* Sr3ZrHfTiO9 (space group Amm2), at 5 GPa: LDA calculated energy band gap 2.60 eV
* beta-HfNCl, biaxially strained by +1% in the (0001) plane: optB88-vdW average volume per atom 17.1 Å³ per atom
* TaZrS<sub>3</sub>Te (space group #156), lattice fixed to that of TaMoS<sub>3</sub>Te: PBE+D3(BJ) calculated energy band gap 0.00 eV
* Mg2ZrTiS6 (space group R3): optB86b-vdW reciprocal of the direction-averaged inverse hole effective mass 0.625 m₀
* TiNbAl4 (space group P2): PBE calculated density 4.090 g/cm^3, average nearest-neighbor distance 2.684 Å, lattice constant a 5.120 Å, lattice parameter b 7.113 Å, cell parameter along the c axis 8.325 Å, cell angle beta (conventional cell) 92.71 deg
* RuIrSi<sub>2</sub> (space group #4): PBEsol calculated density 11.15 g/cm^3, average nearest-neighbor distance 2.450 Å, lattice constant a 4.697 Å, lattice parameter b 4.700 Å, cell parameter along the c axis 4.716 Å, cell angle beta (conventional cell) 90.16 deg
* TiSiC2 (space group P63mc): HSE06 calculated energy band gap 1.96 eV
* Fe4CoO5 (space group I4/mmm): AM05 (remark: doubtful: it includes the strain energy of another functional's geometry) formation enthalpy -0.88 eV atom⁻¹